Simulation summary

| Formula | Symmetry | System | measured | Theory | Remark | Surface energy per unit area [J/m²] |
|---|---|---|---|---|---|---|
| In₂SiS | R3m | (11-20) facet, slab thickness = 4.3 Å | - | PET-OMAD-S (machine-learned potential) | - | 0.41 |
| GaAl₃PAs₃ | Cm | (010) facet, slab thickness = 10.0 Å | - | WC | - | 0.82 |
| CdZnSe2 | R3m | (11-20) surface, 8.4 Å film | - | MACE-MPA-0 (machine-learned potential) | - | 0.25 |
| ordered Na₀.₅K₀.₅Cl | R-3m | (11-20) facet, slab thickness = 4.3 Å | - | PET-OMat-S (machine-learned potential) | - | 0.20 |
| ordered NbAs₀.₅P₀.₅ | Imm2 | (010) facet, slab thickness = 3.4 Å | - | DFT (LDA) | doubtful: it includes the strain energy of another functional's geometry | 2.21 |
| LuIn₃ | Pm-3m | (111) facet, slab thickness = 5.2 Å | - | PET-MAD-S 1.6 (machine-learned potential) | - | 0.84 |
| TiNbRu4Al2 | R-3m | (10-10) surface, 5.0 Å film | - | DFT-PBEsol | - | 3.01 |
| Si₂CN₄ | Aea2 | (100) facet, slab thickness = 5.5 Å | - | PBE+D3 | doubtful: it includes the strain energy of another functional's geometry | 1.34 |
| alpha-molybdenum disilicide | - | (001) facet, slab thickness = 7.8 Å | - | DFT-PBE | doubtful: it includes the strain energy of another functional's geometry | 2.31 |
| TaMo₄ | R-3m | (0001) facet, slab thickness = 13.7 Å | - | DFT-PBE | doubtful: it includes the strain energy of another functional's geometry | 2.95 |
| PdNi | R-3m | (11-20) facet, slab thickness = 8.0 Å | - | DFT-PBEsol | - | 2.09 |
| fluorite-type cobalt disilicide | - | (111) facet, slab thickness = 18.4 Å | - | DFT-PBE | doubtful: it includes the strain energy of another functional's geometry | 1.55 |
| α-cristobalite silicon dioxide | P4₁2₁2 | (001) facet, slab thickness = 8.6 Å | SiO2 (amorphous): mean surface energy 0.27 J/m² (surface enthalpy) | DFT-PBE | doubtful: it includes the strain energy of another functional's geometry | 2.06 |
| rhombohedral antimony | - | (11-20) facet, slab thickness = 10.9 Å | - | PET-OMAD-S (machine-learned potential) | - | 0.55 |
| ordered SnS₀.₅Se₀.₅ | R-3m | (11-20) facet, slab thickness = 10.5 Å | - | DFT-PBE | - | 0.36 |
| TiVGeSi₃ | C2 | (100) facet, slab thickness = 6.3 Å | - | WC | doubtful: it includes the strain energy of another functional's geometry | 2.06 |